Calculated properties

With r²SCAN, we obtain for Hf$_{5}$Si$_{3}$N (space group #193) a cell volume per atom of 16.2 A^3/atom.
With r²SCAN+U+rVV10, we obtain for LiTi$_{2}$Cl$_{6}$ (space group #12) an average titanium spin moment with its induced spin polarisation included of 1.5 μB.
Calculations on TiCo6Sn6 (space group P6/mmm) with r²SCAN yield a Co quadrupolar coupling constant C$_{Q}$ (absolute value) of 57.4 MHz and a highest-frequency Co NQR line of 11.9 MHz.
Calculations on Ca$_{2}$IrB$_{10}$ (space group #55) with r²SCAN yield a CIELAB lightness of 67, an a* coordinate in CIELAB color space of -4, a b* (CIELAB color) of 5 and a C* (CIELAB color) of 6.
With r²SCAN, we obtain for Gd2Si4CN6 (space group P21/c) a m$_{h}$* along a of 1.8 m_e, a hole eff. mass (b direction) of 2.1 m_e and an effective mass of holes along c* of 20 m_e.
Calculations on Ni5PtZn2 (space group Cmmm) with r²SCAN yield a CIELAB lightness of 84, an a* coordinate in CIELAB color space of -1, a b* (CIELAB color) of 4 and a C* (CIELAB color) of 5.
With r²SCAN, we obtain for ScMn$_{2}$Pd$_{8}$ (space group #12) a Mn quadrupolar coupling constant C$_{Q}$ (absolute value) of 11.5 MHz and a highest-frequency Mn NQR line of 3.39 MHz.
With HSE06, we obtain for PaH$_{2}$I$_{2}$ (space group #166) a calculated E$_{g}$^dir of 1.31 eV.
With GW (G0W0 from r²SCAN), we obtain for scandium oxysulphide (space group #194) a calculated E$_{g}$^dir of 4.33 eV, a quasi-particle pole strength at the valence band top of 0.78 and a quasiparticle weight at the conduction band minimum of 0.78.
With r²SCAN+rVV10, we obtain for ZnMn$_{2}$Te$_{4}$ (space group #227) an unscreened plasma frequency of 2.38 eV, a square root of the mean-square Fermi velocity of 3.95 ×10⁵ m/s, a ρ$_{0}$ × λ of 36.0 ×10⁻¹⁶ Ω m² and a spin polarization P of the electric current of 100 %.
With r²SCAN+rVV10, we obtain for Rb$_{2}$USb$_{2}$Se$_{6}$ (space group #12) a mean net atomic charge of Rb from Bader analysis of 0.81 e, a mean net atomic charge of U from Bader analysis of 1.97 e, a mean net atomic charge of Sb from Bader analysis of 1.08 e and a mean net atomic charge of Se from Bader analysis of -0.96 e.
With r²SCAN+U, we obtain for MgCrTi(PO$_{4}$)$_{3}$ (space group #161) a m$_{h}$ (∥ ab) of 6.1 m_e and a c-axis hole effective mass of 9.4 m_e.
Calculations on SrCaMg (space group P4/nmm) with r²SCAN yield an electronic DOS at the Fermi energy of 1.02 per eV per atom.
Calculations on LiHoZrS$_{4}$ (space group #74) with r²SCAN yield a m$_{h}$* along a of 0.44 m_e, a c-axis hole effective mass of 1.2 m_e and a hole eff. mass (b direction) of 2.0 m_e.
Calculations on Er(SeO$_{3}$)Cl (space group #62) with r²SCAN yield an elastic shear modulus of 23.9 GPa, an E of 61.3 GPa, a Poisson ratio (ν) of 0.28, a density of 5.05 g/cm^3, a hydrostatic bulk modulus of 36.4 GPa and a universal anisotropy index A^U of 5.2.
Calculations on KPb$_{2}$CuF$_{8}$ (space group #2) with r²SCAN yield an electron effective mass at 4° from the b axis of 2.5 m_e and an electron effective mass in a direction tilted 4 degrees from the perpendicular to the ab plane of 16 m_e.